r²SCAN+rVV10 gives Cd single atom + V_Se(top) + V_Se(bottom), nearest pair, in free-standing 1T-HfSe₂ monolayer (at the lowest-energy site) (remark: the spin state depends on the k-mesh) a Hirshfeld moment of Cd of 0.09 μB and a net spin moment of 0.0 μB.